EAM (force field) run on TiTa2Co9 (space group #123) finished: min. optical phonon freq. at Γ (imag. as negative) = 83.35 cm-1
PBE+D3(BJ) run on zincblende magnesium sulfide, +1.5% uniaxial strain along [111], other dimensions held (remark: doubtful: the differences between the cells may be largely numerical noise or rounding) finished: min. optical phonon freq. at Γ (imag. as negative) = 337.4 cm-1
PET-OMat-S (machine-learned potential) run on CaMgAgN (space group #216) finished: min. optical phonon freq. at Γ (imag. as negative) = -191.0 cm-1
PET-OMat-S (machine-learned potential) run on CrCoSb4 (space group #10) finished: min. optical phonon freq. at Γ (imag. as negative) = 77.31 cm-1
MACE-MPA-0+D3(BJ) (machine-learned potential) run on BaSrOSe (space group #123) finished: min. optical phonon freq. at Γ (imag. as negative) = -142.2 cm-1
PET-OMat-S+D3(BJ) (machine-learned potential) run on GaAl6P7 (space group #119) finished: min. optical phonon freq. at Γ (imag. as negative) = 71.27 cm-1
PET-OMAD-S (machine-learned potential) run on TaW4GeSi9 (space group I4mm) finished: min. optical phonon freq. at Γ (imag. as negative) = 65.26 cm-1
rigid-ion Morse (force field) run on scandium aluminate (space group #161) finished: min. optical phonon freq. at Γ (imag. as negative) = 216.1 cm-1
CHGNet 0.3.0 (machine-learned potential) run on Sr2MnVO6 (space group #225) finished: min. optical phonon freq. at Γ (imag. as negative) = -121.7 cm-1
rigid-ion Morse (force field) run on Li2GeO3 (space group Cmc21), +1% biaxial strain in the (010) plane, other dimensions held finished: min. optical phonon freq. at Γ (imag. as negative) = 127.3 cm-1
DFT (PBE) run on HgSiNP (space group #156), +0.75% uniaxial strain along [11-20] finished: min. optical phonon freq. at Γ (imag. as negative) = 62.35 cm-1
optB88-vdW run on wurtzite mercury sulfide (space group #186) finished: min. optical phonon freq. at Γ (imag. as negative) = 13.83 cm-1
PET-OMat-S (machine-learned potential) run on hexagonal tungsten carbide (space group #187), +0.5% biaxial strain in the (0001) plane finished: min. optical phonon freq. at Γ (imag. as negative) = 559.5 cm-1
DFT (LDA) run on W2SSeTe2 (space group #156) finished: min. optical phonon freq. at Γ (imag. as negative) = 28.93 cm-1
PET-MAD-S 1.6 (machine-learned potential) run on AgAlMo2O8 (space group #13) finished: min. optical phonon freq. at Γ (imag. as negative) = 59.62 cm-1
WC run on WSSe, sheet finished: min. optical phonon freq. at Γ (imag. as negative) = 201.2 cm-1
PBE+D3(BJ) run on TiSe2 (space group P-3m1), on the lattice of SnSe2 finished: min. optical phonon freq. at Γ (imag. as negative) = -36.17 cm-1
MACE-MPA-0 (machine-learned potential) run on GaAlP2 (space group #115), +1.5% biaxial strain in the (001) plane, other dimensions held finished: min. optical phonon freq. at Γ (imag. as negative) = 88.37 cm-1
MACE-MPA-0 (machine-learned potential) run on NdAuPb (space group P63mc) finished: min. optical phonon freq. at Γ (imag. as negative) = 53.31 cm-1
PET-MAD-S 1.6 (machine-learned potential) run on WTiO4 (space group #119), +2% biaxial strain in the (001) plane, other dimensions held finished: min. optical phonon freq. at Γ (imag. as negative) = 101.3 cm-1
SCAN run on CaAl2ZrO6 (space group P4/mmm) finished: min. optical phonon freq. at Γ (imag. as negative) = -240.7 cm-1
DFT (PBE) run on Tl2Te5 (space group #87) finished: min. optical phonon freq. at Γ (imag. as negative) = 20.52 cm-1
SevenNet-l3i5 (machine-learned potential) run on SrRuS3 (space group #221) finished: min. optical phonon freq. at Γ (imag. as negative) = -191.1 cm-1
PBE+D3(BJ) run on P-gold(I) bromide finished: min. optical phonon freq. at Γ (imag. as negative) = 21.71 cm-1
MACE-MPA-0 (machine-learned potential) run on ScZnInO4 (space group #160) finished: min. optical phonon freq. at Γ (imag. as negative) = 52.20 cm-1
CHGNet 0.3.0 (machine-learned potential) run on cobalt tantalate (space group #12) finished: min. optical phonon freq. at Γ (imag. as negative) = -157.6 cm-1
DFT (LDA) run on TiSSe, isolated sheet finished: min. optical phonon freq. at Γ (imag. as negative) = 129.5 cm-1
MACE-MPA-0 (machine-learned potential) run on AlIn3O6 (space group #8) finished: min. optical phonon freq. at Γ (imag. as negative) = -85.25 cm-1
DFT (PBEsol) run on FeSi-type RuGe finished: min. optical phonon freq. at Γ (imag. as negative) = 116.7 cm-1
SevenNet-0 (machine-learned potential) run on pyrochlore Y2Hf2O7 (space group Fd-3m), at 16 GPa finished: min. optical phonon freq. at Γ (imag. as negative) = 70.88 cm-1
DFT (PBEsol) run on TiW (space group Cmmm), -2% biaxial strain in the (001) plane finished: min. optical phonon freq. at Γ (imag. as negative) = 153.0 cm-1
DFT (PBEsol) run on Zn4Te3S (space group #215) finished: min. optical phonon freq. at Γ (imag. as negative) = 60.51 cm-1